DFT results

ilmenite NiTiO3 [R-3]; PBE; density 5.02 g/cm³; energy above competing phases 92 meV/atom; cohesive energy 5.96 eV/atom; vs expt.: density = 5.097 g/cm³
CoO2 [I41/amd]; r2SCAN+U; density 4.92 g/cm³; energy above competing phases 227 meV/atom
Fr2CuIr(CN)6 [Fm-3m, #225]; r2SCAN+rVV10; density 4.69 g/cm³; energy above competing phases 83 meV/atom
ordered Zr0.2Ti0.8N [R-3m, #166]; r²SCAN; density 5.86 g/cm³; energy above competing phases 36 meV/atom; cohesive energy 6.74 eV/atom; states at Fermi level 0.41 per eV per atom
Na3Pb4Sn [I4122], no spin; r²SCAN; density 7.48 g/cm³; cohesive energy 2.39 eV/atom; states at Fermi level 0.41 per eV per atom
Sr2Cd(CN)6 [C2, #5]; r²SCAN; density 2.51 g/cm³; energy above competing phases 378 meV/atom; cohesive energy 5.42 eV/atom
YMn2Si2 [I4/mmm, #139]; r²SCAN; density 5.36 g/cm³; energy above competing phases -49 meV/atom; cohesive energy 4.61 eV/atom; states at Fermi level 0.38 per eV per atom; vs expt.: density = 5.18 g/cm³ (ThCr2Si2 type, powder, 293 K, from lattice constants, neutron diffraction)
CaInGaAs2 [P-3m1, #164]; PBE; density 4.85 g/cm³; energy above competing phases 15 meV/atom; cohesive energy 3.16 eV/atom; states at Fermi level 0.017 per eV per atom
MnIn2O4 [Fd-3m, #227]; PBE; density 6.10 g/cm³; energy above competing phases 47 meV/atom; cohesive energy 4.48 eV/atom
LiCoSe2 [I-42d, #122]; r2SCAN+rVV10; density 4.30 g/cm³; cohesive energy 3.57 eV/atom; states at Fermi level 0.727 per eV per atom
CsMnIO6 [P312]; r2SCAN+rVV10; density 4.61 g/cm³; energy above competing phases 10 meV/atom; cohesive energy 3.83 eV/atom
CsRbSr2F6 [R3, #146]; PBE; density 3.56 g/cm³; energy above competing phases 34 meV/atom; cohesive energy 4.55 eV/atom